{"compound": "Co7Ta4Ge6", "space_group": "Im-3m, #229", "method": "PBEsol", "formation enthalpy [eV/atom]": -0.36}
{"compound": "Sr2SiCO6", "space_group": "R32, #155", "system": "(0001)-plane biaxial strain: +2%", "method": "PBE", "strain perpendicular to the (0001) plane [%]": -2.607}
{"compound": "BiSbSe3", "space_group": "R3m, #160", "method": "r2SCAN+rVV10", "formation enthalpy [eV/atom]": -0.35}
{"compound": "ZrCaO3", "space_group": "Cm, #8", "method": "PBE", "remark": "doubtful", "directionally averaged hole effective mass (harmonic mean) [m₀]": 2.987}